Within DFT-LDA, MoNi (space group R3̄m) is found to have a formation energy from the elements of 0.2 eV per atom.
Within DFT-LDA, Pb₂ZrSnO₆ (space group Pmm2) is found to have a formation energy from the elements of -2.3 eV per atom.
AgAu2Sn (space group F-43m) was studied in RPBE, where its formation energy from the elements equals 0.0 eV per atom.
zirconium(IV) carbide (ZrC) (space group P6̄m2) was studied in RPBE, where its formation energy from the elements equals -0.2 eV per atom. Experimentally, ZrC (face-centred cubic, Fm-3m) has a formation enthalpy of -192 kJ/mol (298 K).
Within PET-MAD-S 1.6 (machine-learned potential), HfMoC (space group P31m) is found to have a formation energy from the elements of -0.5 eV per atom.
LuNbO₂Se₂ (space group P4̄m2) was studied in DFT-LDA, where its formation energy from the elements equals -1.5 eV per atom.
NiAs₂V₂O₈ (space group P2₁/c) was studied in PBE+U, where its formation energy from the elements equals -1.8 eV per atom.
Within DFT (PBE), HfMoTiN3 (space group Imm2) (remark: doubtful: it includes the strain energy of another functional's geometry) is found to have a formation energy from the elements of -1.3 eV per atom.
Within DFT (PBE), rock-salt NbC (space group Fm-3m) is found to have a formation energy from the elements of -0.6 eV per atom. Measurements on it find a formation enthalpy of -33.7 kcal/mol (cubic face-centered).
GeC₅ (space group P3m1) was studied in DFT (PBEsol), where its formation energy from the elements equals 0.7 eV per atom.
Within PET-MAD-S 1.6+D3(BJ) (machine-learned potential), Ga₂Al₂PAs₃ (space group Amm2) is found to have a formation energy from the elements of -0.5 eV per atom.
InGaAlSb₃ (space group P3m1) was studied in LAK, where its formation energy from the elements equals -0.3 eV per atom.
Within DFT (PBEsol), Ba₂ZrTiTe₆ (space group P3̄m1) is found to have a formation energy from the elements of -1.1 eV per atom.
Within DFT-LDA, MgCuSn (space group F4̄3m) is found to have a formation energy from the elements of -0.2 eV per atom.
Within DFT (PBEsol), Ga₄As₃P (space group P4̄3m) is found to have a formation energy from the elements of -0.3 eV per atom.
Within DFT-LDA, Pb3Hf3N8 (space group Imm2) (remark: doubtful: it includes the strain energy of another functional's geometry) is found to have a formation energy from the elements of -0.5 eV per atom.
An atomically thin sheet of Bi₃SbS₆ was studied in PBEsol+D3(BJ), where its formation energy from the elements equals -0.4 eV per atom.
ZrTa₃Si₄C₈ (space group I4̄m2) was studied in DFT (PBEsol), where its formation energy from the elements equals 0.2 eV per atom.
Pt₃Cd₇ (space group Im3̄m) was studied in DFT (PBEsol), where its formation energy from the elements equals -0.2 eV per atom.
Within DFT (PBE), Ru₂GeSi (space group Fm3̄m) is found to have a formation energy from the elements of -0.4 eV per atom.
GdCrGe₃ (space group P6₃/mmc) was studied in PBE+U, where its formation energy from the elements equals -0.4 eV per atom.
Cu₆AlBi (space group Pmm2) was studied in PET-OMat-S (machine-learned potential), where its formation energy from the elements equals 0.0 eV per atom.
Within DFT (PBEsol), GePbCSn (space group Pmm2) is found to have a formation energy from the elements of 0.8 eV per atom.
Within SevenNet-l3i5 (machine-learned potential), Cs2O6BrCl (space group Cm) is found to have a formation energy from the elements of -0.7 eV per atom.
Cd₅HgS₃Se₃ (space group P3m1) was studied in DFT (PBEsol), where its formation energy from the elements equals -0.5 eV per atom.
Within DFT (PBE), Mg₂Zn₃O₅ (space group Imm2) (remark: doubtful: it includes the strain energy of another functional's geometry) is found to have a formation energy from the elements of -2.0 eV per atom.
Sr₂ZrCAs₄ (space group C2/m) was studied in r2SCAN meta-GGA (remark: doubtful: it includes the strain energy of another functional's geometry), where its formation energy from the elements equals -0.2 eV per atom.
Hf₂SSe₃ (space group P3̄m1) (P-3m1 order with 25% unlike pairs) was studied in PBE+D3(BJ), where its formation energy from the elements equals -1.4 eV per atom.
Within PBE+D3(BJ), zinc monoselenide (ZnSe) (space group P4/nmm) is found to have a formation energy from the elements of -0.5 eV per atom. Experimentally, ZnSe (F-43m) has a formation enthalpy of -163 kJ/mol (298 K).
Within PET-OMAD-S (machine-learned potential), HfZrNb₂W₂ (space group Pmma) is found to have a formation energy from the elements of 0.0 eV per atom.
Within PET-OMAD-S (machine-learned potential), WMoN₂ (space group P6̄m2) (P-6m2 order with 62% unlike pairs) is found to have a formation energy from the elements of -0.4 eV per atom.
MgZnO₂ (space group C2/m) was studied in DFT-LDA (remark: doubtful: it includes the strain energy of another functional's geometry), where its formation energy from the elements equals -2.2 eV per atom.